DFT results

Crystal  Space group  Case  Method  Remark  Single-atom hydrogen binding energy in the host [eV]  Change in cell volume induced by one extra hydrogen atom [Å³]  net spin moment change of the simulation cell after inserting one hydrogen atom [μB]
orthorhombic Ca<sub>3</sub>Pd<sub>13</sub>Sb<sub>2</sub>  No. 65  hydrogen interstitial  r2SCAN meta-GGA  -  0.16  4.3  0.00
tetragonal ZrCu<sub>2</sub>Si<sub>2</sub>  No. 139  hydrogen interstitial  r2SCAN meta-GGA  -  -1.49  3.5  0.00
Er2MgNi2  P4/mbm  interstitial H  r2SCAN meta-GGA  4f moments left out  0.54  -1.5  0.00
rhombohedral Ni<sub>4</sub>Al<sub>3</sub>Si  No. 146  hydrogen interstitial  r2SCAN meta-GGA  -  -0.81  3.1  0.00
rhombohedral Pr<sub>4</sub>Y<sub>5</sub>Pt<sub>6</sub>  No. 146  hydrogen interstitial  r2SCAN meta-GGA  4f moments left out  0.95  -2.6  0.00
tetragonal TiNbC<sub>2</sub>  No. 123  hydrogen interstitial  r2SCAN meta-GGA  -  -1.44  2.8  0.00
Ni3Al2Si  Cmcm  interstitial H  r2SCAN meta-GGA  -  -0.98  3.5  0.00